Computed values

crystal, space group, functional, states at Fermi level with spin-orbit coupling [per eV per atom]
Br₆CuIrNa, "P3̄1c, no. 163", r²SCAN+rVV10, 0.84